Calculated properties

Bi4Si3O12 (110)/BaPdS2 (010) | r2SCAN+rVV10 with HSE06 band edges (remark: this method missed its lab check) | conduction-band offset (Bi4Si3O12 minus BaPdS2): 1.07 eV
ordered Mg0.25Cd0.75S (P-43m, #215), Cd self-interstitial (Cd_i), in the growth that favours it most | r2SCAN+rVV10 with HSE06 band edges (remark: further charges may be stable) | formation energy for EF in the middle of the band gap: 0.64 eV
jeppeite (K2Ti6O13) (C2/m, #12), on the r2SCAN structure | G0W0 from r2SCAN | calculated band gap: 4.56 eV; vs experimental value: band gap 3.5 eV (powder)
K6Na3GaSb4 (P6_3/mmc, #194), K on the Na site (KNa), in the growth that favours it most | r2SCAN+rVV10 with HSE06 band edges | defect formation energy ΔHD,q (q = -2, EF = EV): 3.08 eV
In7Sn2 (P-31m, #162) | r2SCAN | energy above the ground-state hull: 69 meV atom⁻¹
Rb2(O2)2Cl (P4_2/mnm, #136) | HSE06 | calculated band gap: 0.16 eV
Fr2PdPo2 (Immm) | r2SCAN+rVV10 shifted to the HSE06 gap | linear absorption coefficient (direct transitions, 589 nm): 37 per μm
HoTe (100)/SiO2 (001) [P4_12_12] stack | r2SCAN+rVV10 | interfacial dipole: -1.28 eV
AuSn (10-11)/CuNbO3 (110) stack | r2SCAN+rVV10 | interfacial dipole: -0.34 eV
Ti2TaIr3 (Pmma, #51) | r2SCAN | tantalum electric field gradient (EFG) asymmetry parameter: 0.18
Zr3Co8Ga (R3m, #160) | r2SCAN+SOC | magnetic anisotropy constant K: 0.13 MJ/m³ | E_MAE: 0.016 meV per magnetic atom | μ₀H_a: 0.49 T | dimensionless magnetic hardness (κ): 0.61
Ba2TiSnO6 (Fm-3m, #225), Al incorporated on the Ti sublattice (AlTi), in the growth that favours it most | r2SCAN with HSE06 band edges | defect formation energy ΔHD,q (q = 0, EF = EV): 1.77 eV
scheelite-type SrMoO4, Sr vacancy (VSr) | r2SCAN with HSE06 band edges (remark: further charges may be stable) | (+2/+1) level relative to the valence band maximum: 0.48 eV | (+2/+1) level's depth below the conduction band minimum: 4.77 eV | (+1/0) level relative to the valence band maximum: 0.89 eV
YSi3N5 (P212121), holes | r2SCAN+SOC | highest power factor normalised by the relaxation time at 300 K: 11 ×10¹⁰ W/(m K² s) | highest power factor normalised by the relaxation time at 600 K: 14 ×10¹⁰ W/(m K² s) | highest power factor normalised by the relaxation time at 900 K: 14 ×10¹⁰ W/(m K² s)
LiAu2Zn2 (C2/m) | r2SCAN | magnitude of e²qQ/h at the Au site: 116 MHz | highest nuclear quadrupole resonance frequency of gold: 58.2 MHz
Fe4Pt5Ga (P4/mmm, #123) | r2SCAN+SOC | magnetic anisotropy constant K: 2.31 MJ/m³ | E_MAE: 0.51 meV per magnetic atom
La4OsPtBr2 (P2/m, #10), 189Os Mössbauer spectrum | r2SCAN+rVV10 | eQV_zz(Os): -11.52 mm/s | EFG tensor eigenvalue Vzz for Os: -16.2 ×10²¹ V/m² | osmium electric field gradient (EFG) asymmetry parameter: 0.51
RbKHgF6 (P3m1, #156) | r2SCAN | EFG tensor eigenvalue Vzz for Hg: 5.86 ×10²¹ V/m² | mercury electric field gradient (EFG) asymmetry parameter: 0.03 | magnitude of e²qQ/h at the Hg site: 54.8 MHz | highest nuclear quadrupole resonance frequency of mercury: 27.4 MHz
V3Cr2Ga3 (Imm2, #44) | r2SCAN+SOC | magnetic anisotropy constant K: 0.21 MJ/m³ | E_MAE: 0.030 meV per magnetic atom | μ₀H_a: 2.2 T | dimensionless magnetic hardness (κ): 2.11 | theoretical limit of the magnetic energy product (BH)_max: 12 kJ/m³
RbMnFe2Cl8 (C2/m, #12) | HSE06 | calculated band gap: 0.48 eV
Tl3CdMn2Cl9 (P-3m1, #164) | r2SCAN+SOC | local orbital moment on Mn for spin quantisation along the c axis: 0.005 Bohr magnetons | local orbital moment on Mn for spin quantisation along the a axis: 0.005 Bohr magnetons
RaFeAsO (P4/nmm, #129) | r2SCAN | calculated Eg (with SOC): 0.00 eV
CdZnTe2 (001)/YIn3 interface | r2SCAN with HSE06 band edges (remark: this method failed its lab check) | Schottky barrier to the conduction band: 0.00 eV | Schottky barrier to the valence band: 1.48 eV
ScAl3C3 (P63/mmc), holes | HSE06+SOC | thermopower at 900 K for a doping level of 1e+18 cm⁻³: 229 μV K⁻¹ | thermopower at 900 K for a doping level of 1e+19 cm⁻³: 358 μV K⁻¹ | thermopower at 900 K for a doping level of 1e+20 cm⁻³: 183 μV K⁻¹
layered perovskite Ca3Ti2O7, Cl incorporated on the O sublattice (ClO), site 8b at 0.2 0.19 0.52, in the growth that favours it most | r2SCAN with HSE06 band edges (remark: further charges may be stable) | formation energy for EF in the middle of the band gap: -0.82 eV
Ba2MnTiO6 (Fm-3m, #225) | r2SCAN+SOC | orbital moment μL of Mn with magnetisation parallel to [1 1 −1]: -0.013 Bohr magnetons | orbital moment μL of Mn with magnetisation parallel to [1 −1 0]: -0.014 Bohr magnetons
TlI (001)/V2O5 (001) | r2SCAN+rVV10 with HSE06 band edges | conduction-band offset (TlI minus V2O5): 2.03 eV
MgGa2V3O8 (C2, #5) | r2SCAN | magnetic moment per atom: 0.00 μB per atom
NiPt (Cmcm, #63) | r2SCAN+SOC | magnetic anisotropy constant K: 0.84 MJ/m³ | E_MAE: 0.14 meV per magnetic atom | μ₀H_a: 3.4 T | dimensionless magnetic hardness (κ): 1.68 | theoretical limit of the magnetic energy product (BH)_max: 74 kJ/m³
ZnTaO3F (P-1, #2), W incorporated on the Ta sublattice (WTa), in the growth that favours it most | r2SCAN with HSE06 band edges | defect formation energy ΔHD,q (q = +1, EF = EV): -3.38 eV | defect formation energy ΔHD,q (q = 0, EF = EV): 0.88 eV | defect formation energy ΔHD,q (q = -1, EF = EV): 5.97 eV | defect formation energy ΔHD,q (q = -2, EF = EV): 11.99 eV | defect formation energy ΔHD,q (q = -3, EF = EV): 17.53 eV
Cmc21 Ge2ON2(110) on Fd-3m ZnAl2O4(111) | r2SCAN+rVV10 | work of separation per unit area: 2.05 J m⁻² | interfacial dipole: -0.23 eV
Mn6FeCo5 (Immm, #71) | r2SCAN+SOC | local orbital moment on Fe for spin quantisation along the a axis: 0.059 Bohr magnetons